DFT results

| Formula | Space group | Case | Method | Result |
|---|---|---|---|---|
| triclinic TaNb2VO8 | P-1, No. 2 | - | WC | average DOS within approximately ±0.4 eV of the Fermi level 0.495 states/eV per atom; spin polarization near the Fermi level 32.12 %; largest local spin magnetic moment μ_spin 1.934 Bohr magnetons |
| orthorhombic platinum silicide | Pnma, No. 62 | germanium substitutional on silicon (Ge_Si), 6.25% Ge | DFT-r2SCAN | average DOS within approximately ±0.4 eV of the Fermi level 0.232 states/eV per atom |